AlGa₂As₂Sb [P3m1], Fe substituting for Ga (next to 1 As and 3 Sb), 1 in every 8 substituted; HSEsol (remark: doubtful: the k-mesh, or the interpolation on it, may be too coarse); net spin moment of the cell: 3 μB; largest spin moment on one atom: 3.176 μB